DFT results

formula & space group & case & functional & remark & result \\
\hline
Cu & Fm-3m & cleavage through a sheet of W on Cu sites in the (111) plane, 4.52 W per nm² or 1 per 4 primitive cells of the plane, neutral cell, cut between atomic planes 2.06 Å apart & r²SCAN+rVV10 on r²SCAN geometries & not checked against measurements & change in work of separation per W solute atom vs. the undoped crystal, without surface relaxation 0.38 eV; rigid-block cohesive strength estimated at the separation of maximum traction in r2SCAN 26.4 GPa; relative change in peak traction compared with the pure crystal, estimated at the r2SCAN peak opening 9.7 % \\
Langmuir–Hinshelwood step cyclo[C(CHCH$_{3}$)CHCHCHCH](a) + O(a) → cyclo[C(CHCH$_{2}$)CHCHCHCH](a) + OH(a) over Rh(211) & - & - & harmonic transition-state theory on r²SCAN+rVV10//rev-vdW-DF2 & the same calculation in rev-vdW-DF2 missed its lab check on barriers; the slab's lower magnetic state isn't used & log10 k$_{fwd}$ (s⁻¹ per site, unit coverages) at 200 °C 1.2; log10 k$_{fwd}$ (s⁻¹ per site, unit coverages) at 300 °C 3.1; log10 k$_{fwd}$ (s⁻¹ per site, unit coverages) at 400 °C 4.5; log10 of the backward rate constant in site⁻¹ s⁻¹ at 300 °C and unit coverages -1.6 \\
the gas-phase oxidative addition PtCl2(CO)2 + SiH2Cl2 → PtH(SiHCl2)Cl2(CO)2 & - & - & CCSD(T)//ωB97X-D3(BJ) & the same calculation in ωB97M-V missed its lab check on activation energies; its basis overbinds saddles with such heavy atoms, so the barrier is probably too low & activation enthalpy at 298 K relative to the separated reactants on the singlet surface 94.8 kJ mol⁻¹ \\
low-density amorphous InGaZnO$_{4}$ (5.24 g/cm³) & - & O atom (of those within 4 Å) whose 1s level changes most at an O vacancy (charge 0) & DFT (r2SCAN) & such values missed their lab check; a learned potential made the glass; some sites aren't minima in HSE06; some sites include a lasting rearrangement of the glass & average absolute ¹⁷O quadrupole coupling constant C_Q for 32 sites 4.06 MHz; ¹⁷O C_Q magnitude (min of 32 sites) 1.10 MHz; upper end of the range of ¹⁷O C_Q magnitudes across 32 sites 6.16 MHz; site-to-site variation in the absolute ¹⁷O quadrupole coupling constant C_Q (1σ, 32 sites) 1.50 MHz; mean absolute nuclear quadrupole coupling constant C_Q of oxygen-17 across the 4 sites bonded to 1 gallium and 2 zinc neighbours 5.43 MHz; mean absolute nuclear quadrupole coupling constant C_Q of oxygen-17 across the 3 sites bonded to 1 gallium and 3 zinc neighbours 2.39 MHz \\
diffusion of the Si vacancy along the coincidence interface of C54 TiSi2(001) with bcc Ta(110) & - & matched at 6:15 surface cells, rotated by 10.7°, Ta strained by 1.6% and 0.2%, with a the shortest axis and c the longest & RPBE & the same calculation in r2SCAN missed its lab check; an idealized interface & segregation energy relative to the same defect in bulk TiSi$_{2}$ (negative = favourable) -1.82 eV \\
OH-covered a-SiO$_{2}$ with 4.1 OH nm⁻² & - & reaction O-H* + SiMe3Cl → O-SiMe2Cl* + CH4 (first ligand exchange), 1.45 nm² cell & RPBE//r²SCAN+rVV10 & not checked against measurements; one patch of a glass that a learned potential made & precursor-state adsorption energy before reaction (negative = bound) 0.13 eV; E$_{rxn}$ (separated products vs. separated reactants) -1.11 eV; reaction energy ΔE, separated reactants → adsorbed products (before desorption) -1.00 eV; energy needed to release the adsorbed product into the gas phase -0.11 eV \\
SiO$_{2}$/Si(110) interface & - & O atom (bonded to 2 Si at 1.58 to 1.80 Å with an angle of 132°; 0.0 Å from the defect's centre; 5.8 Å into the amorphous SiO2 from the interface) at an O dangling bond (backed by one Si) (charge -1; 5.8 Å into the amorphous SiO2 from the interface) in a stack & PBEsol ΔSCF on HSE06 geometries & atoms' shifts narrowly missed their lab check; one small model of the interface; atoms move off their sites & O 1s BE shift vs. the same atom without the defect -2.63 eV; O 1s chemical shift due to initial-state effects, relative to the same atom in the defect-free system -1.93 eV; final-state term of ΔE$_{B}$(O 1s) relative to the same atom in the defect-free model -0.70 eV \\
wurtzite beryllium monoxide & P6$_{3}$mc & Zn interstitial & DFT (r2SCAN) & may be far off, from a poor partition & zinc Bader net charge at a total defect charge of 0 0.18 e; zinc Bader net charge at a total defect charge of -2 0.05 e; zinc Bader net charge at a total defect charge of -3 -0.62 e; zinc Bader net charge at a total defect charge of -4 -0.62 e \\
H-terminated Si(111) & - & reaction AsH3(g) + H* → AsH2* + H2(g) (exchange with a surface group; the two bonds swap partners) at a surface Si atom, 1.15 nm² cell & HSE06-D3(BJ)//r²SCAN+rVV10 with a ωB97M-V cluster correction & not checked against measurements & energy of adsorption of the unreacted species (exothermic taken as negative) -0.20 eV; energy of reaction ΔE$_{r}$ (reactants and products both separated) -0.44 eV; ΔE (separated reactants → adsorbed products, before desorption) -0.50 eV; energy change on desorption of the product molecule (adsorbed → gas) 0.05 eV \\
SiI$_{2}$N(C(CH$_{3}$)(NCH$_{3}$))(CH$_{3}$)* → SiIN(C(CH$_{3}$)(NCH$_{3}$))(CH$_{3}$)* + I* on the Ni/Si-terminated NiSi(111) surface & - & - & RPBE//rev-vdW-DF2 & not checked against measurements & reaction energy with each species adsorbed separately -0.84 eV \\
AlH$_{3}$(N(CH$_{3}$)$_{3}$)/Ru(0001) & - & - & RPBE//rev-vdW-DF2 & the same calculation in rev-vdW-DF2 missed its lab check & adsorption energy, with more negative values meaning stronger binding -3.03 eV; formation energy (reference phases: Al(s), CH$_{4}$(g), NH$_{3}$(g), H$_{2}$(g)) 0.34 eV \\
wurtzite gallium mononitride & - & substitutional Ru on the Ga site, charge +1, no free-carrier scattering, 1e20 defects/cm³, averaged over directions & r²SCAN + T-matrix and Boltzmann transport & this method missed its lab check on dopants that give free carriers; the defect's scattering is probably a little low & phonon thermal conductivity at 200 K 213 W/m-K; phonon thermal conductivity at 400 K 109 W/m-K; phonon thermal conductivity at 600 K 75.8 W/m-K \\
(10$\bar{1}$4) surface of MgCl$_{2}$ & - & top Mg atom (originally bonded to 5 Cl) carrying 2 py (py = pyridine), 1.56 nm² cell & r²SCAN+rVV10 & a state may be metastable & QTAIM charge of the Mg atom 1.75 e; total ligand charge by Bader partitioning 0.02 e; displacement of the Mg atom away from the surface 1.05 Å; smallest bond length linking the magnesium atom to the surface 2.43 Å; number of unbroken bonds between the Mg atom and the surface 3 \\
reactant complex of the gas-phase ligand exchange Ir(EtCp)(chd) + AlH3 → IrH(chd) + AlH2(EtCp) & - & singlet; chd: 1,3-cyclohexadiene & PW6B95-D3(BJ)//ωB97X-D3(BJ) & not checked against measurements & 298 K enthalpy referenced to the isolated reactants -59.3 kJ mol⁻¹ \\
V_O in TaN(001)/a-HfO$_{2}$/TaN(001) with 4.8×10¹⁴ cm⁻² extra O & - & 9.6 Å from the electrode's outer plane at interface 2, in the amorphous HfO2, at a site bonded to 4 Hf, 8.0×10¹³ per cm² & hybrid DFT (HSE06) & one site in one model; not checked against measurements & E$_{form}$ (E$_{F}$ = electrode Fermi level, μ referenced to molecular O$_{2}$) 5.79 eV; E$_{scav}$(O), this site → pre-existing V_N in the electrode (negative = exothermic) 4.24 eV; energy change on moving this site's O atom to the closer interface (negative if energetically favorable) 3.26 eV \\
amorphous In-Ga oxide (In:Ga = 1:1) & - & O atom (bonded to 1 In and 2 Ga; 3.96 Å from the defect) at interstitial H (charge +1; as a hydroxyl; nearest metals Ga at 2.4 Å, In at 2.6 Å, Ga at 2.9 Å, In at 3.0 Å and In at 3.2 Å) & DFT (r2SCAN) & not checked against measurements; a learned potential made the glass; without the cell's charged background, about 0.2 eV higher per unit of positive charge; with the core hole its sign may differ & initial-state oxygen 1s core-electron binding energy minus its mean value in the film without defects 0.04 eV; O 1s binding energy shift in the initial-state approximation, relative to the same atom without the defect 0.15 eV \\
TaBe$_{12}$ & I4/mmm & r2SCAN structure & PBEsol + Boltzmann transport with a constant mean free path & not checked against measurements & transverse orbital magnetoresistance Δρ/ρ at Bλ = 100 T nm (averaged over three axes) 2.5 %; transverse orbital magnetoresistance Δρ/ρ at Bλ = 1000 T nm (averaged over three axes) 48 %; longitudinal orbital magnetoresistance Δρ/ρ at Bℓ = 100 T nm, averaged over three axes 1.2 %; longitudinal orbital magnetoresistance Δρ/ρ at Bℓ = 1000 T nm, averaged over three axes 27 % \\
elementary step SiH$_{3}$F* + * → SiH$_{3}$* + F* on Mo$_{5}$Si$_{3}$(110) with Si termination & - & - & optB88-vdW//rev-vdW-DF2 & not checked against measurements & reaction energy with each species adsorbed separately -0.18 eV \\
VSi2 & P6222 & Si on V's site paired with one V vacancy & r²SCAN + transition-state theory with r²SCAN vibrations & this method missed its lab check on diffusion in compounds; a lower path may exist; uses lower magnetic states in which it wasn't relaxed & log10 of the defect diffusivity in the basal plane in cm²/s at 300 °C -41.0 \\
w-BeO:Zn with Zn at 50% of cation sites & - & stress-free, one quasi-random Be24Zn24O48 cell & DFT (PBEsol) & not checked against measurements & a-axis lattice constant 2.969 Å; c-axis lattice parameter 4.772 Å \\
vacuum-separated HfO$_{2}$ (011) slab containing 5 cation planes and constructed from the nonpolar orthorhombic structure (space group Pbcn) & - & indexed on a 4.9 × 5.7 × 5.2 Å cell, bare & one-shot HSE06 on r²SCAN+rVV10 orbitals and geometries & not checked against measurements; it may have no barrier to the lower form; only metastable; the k-mesh can miss a band edge & ionisation energy (mean of both faces) 7.41 eV; electron affinity referenced to the mean vacuum level of the two surfaces 1.79 eV; calculated E$_{g}$ (counting any surface states) 5.6 eV \\
otherwise H-terminated Si(001)-(2×1) & - & reaction H* + Cl* → HCl(g) (recombinative desorption) at the two atoms of one dimer (Si-H and Ge-Cl), 2.36 nm² cell & HSE06-D3(BJ)//r²SCAN+rVV10 & not checked against measurements & reaction energy to the separated products 2.48 eV; E$_{rxn}$, adsorbed final state, no desorption 2.30 eV; energy needed to release the adsorbed product into the gas phase 0.18 eV \\
the reaction cyclo[CH2CH2CHCHCH]* → CpH* + H* on Al/Rh-terminated RhAl(110) & - & - & optB88-vdW//rev-vdW-DF2 & the same calculation in rev-vdW-DF2 missed its lab check & barrier height from the adsorbed reactant to the transition state 0.72 eV \\
V_O near the interfaces of a Hf$_{0.5}$Zr$_{0.5}$O$_{2}$/SiO$_{2}$ bilayer on Si(001) & - & 0.1 Å into the amorphous SiO2 from interface 2, the first interface of SiO2 with Hf0.5Zr0.5O2, total charge 0, reaction: the O vacancy + H2 → 2 H on its cations & RPBE & one path at one site in one model; not checked against measurements & E$_{TS}$ − E$_{IS}$ 0.26 eV; barrier height for the reverse reaction 2.34 eV; total-energy change from initial to final state -2.08 eV \\
wurtzite aluminium nitride & P6$_{3}$mc & substitutional As on the N site, charge +2, 2 unpaired electrons, no free-carrier scattering, averaged over directions & r²SCAN + T-matrix and Boltzmann transport & this method missed its lab check on dopants that give free carriers; the defect's scattering is probably a little low; leaves out scattering by the defect's spin or reorientation; rough, as its electronic state depends on the k-points & phonon thermal conductivity at room temperature and a defect density of 1 × 10¹⁷ cm⁻³ 340 W/m-K; κ$_{L}$ at room temperature with 1 × 10¹⁸ defects/cm³ 314 W/m-K; 300 K lattice thermal conductivity at a defect density of 1E19 cm-3 220 W/m-K; κ$_{latt}$(300 K) at a defect concentration of 1×10²⁰ cm⁻³ 84.9 W/m-K \\
amorphous In-Ga-Zn oxide (In:Ga:Zn = 3:1:1) & - & In atom (bonded to 5 O; 2.71 Å from the defect) at an O vacancy (charge +2; the missing O was bonded to 3 In; nearest metals In at 2.2 Å, In at 2.2 Å, In at 2.7 Å, In at 3.4 Å and In at 3.6 Å) & HSE06 on r²SCAN geometries & such values missed their lab check, which had only other elements; a learned potential made the glass; includes a lasting rearrangement of the glass & ¹¹⁵In nuclear quadrupole coupling constant (C_Q) -253 MHz \\
bare, unpassivated (001) surface of the C54 polymorph of TiSi$_{2}$ & - & surface Ti atom (bonded to H and 8 Si, and to C of the adsorbate; level with the adsorbate-free surface's top heavy atom) beside intact adsorbed AlEt3, coverage 0.64 per nm² & RPBE ΔSCF on r²SCAN+rVV10 geometries & its lab check passed, but had no case like this; the thin slab distorts; the surface is metastable, as it has a lower form; its calibration, in a metal, may not carry over & binding energy E$_{b}$ of the titanium 2p3/2 level with respect to the Fermi energy after calibration to one experimental line 453.89 eV \\
H* on Mo(321) with 10.8 pre-adsorbed O* per nm² & - & 1.11 nm² cell & RPBE//rev-vdW-DF2 & the same calculation in rev-vdW-DF2 missed its lab check on clean surfaces & E$_{form}$ (ref. H$_{2}$(g)) -0.57 eV; adsorption energy difference from the bare surface (positive if weaker) 0.12 eV \\
added Mo atom in a-TiN & - & relaxed from the largest voids, mean over sites & DFT (r2SCAN) & a learned potential made the glass & atoms-in-molecules (AIM) charge on Mo in its relaxed site 0.81 e; Bader volume of Mo at its equilibrium site 14.7 Å³; magnetic moment on Mo at its relaxed site 0.0 μB; nearest-neighbor distance of Mo in the relaxed structure 2.05 Å \\
elementary step SiH$_{3}$OCH$_{3}$* + * → SiH$_{2}$OCH$_{3}$* + H* on NbSi$_{2}$(10$\bar{1}$2) with Si termination & - & - & rev-vdW-DF2 & - & stretched Si-H bond length in the TS geometry (bond breaking) 1.98 Å; absolute value of the transition-state imaginary frequency, frozen slab 466 cm-1; q$_{Bader}$(ads) at the TS -0.86 e; zero-point energy contribution to the forward activation barrier -0.05 eV \\
isolated TiO$_{2}$(001) slab of 6 cation layers cleaved from bulk anatase (I41/amd) & - & bare & one-shot HSE06 on r²SCAN+rVV10 orbitals and geometries & this method missed its lab check; the k-mesh can miss a band edge & ionisation energy from the bulk band edge (mean of both faces) 7.92 eV \\
SiO2 on Si0.75Ge0.25(001) strained to Si & - & Si dangling bond (backed by two Si and one Ge, a model of the Pb1 centre) near the interface, 1.0 Å into the Si0.75Ge0.25 from interface 1, total charge +1, reaction: Si-H + H in a bond of the channel → bare Si + H2 & DFT (r2SCAN) & one path at one site in one model; an end point may not be fully relaxed; the reactants have a lower arrangement; only H's modes are counted; the same calculation in HSE06 missed its lab check & forward-barrier shift from zero-point motion with hydrogen -0.070 eV; ΔZPE of the forward barrier for D -0.050 eV; zero-point shift of the backward barrier, protium -0.033 eV; zero-point correction to the reverse barrier with deuterium -0.023 eV; zero-point energy contribution to ΔE of reaction, with hydrogen -0.037 eV; zero-point energy correction to the reaction energy, with deuterium -0.026 eV \\